H on P's site in Ga3AlP4 [P-43m] (an ordered alloy) was studied in DD-RSH-CAM, where its nearest-neighbor H-Ga distance (charge state -2) equals 1.60 angstrom and its distance of the H atom from the lattice site, charge -2 equals 1.04 angstrom.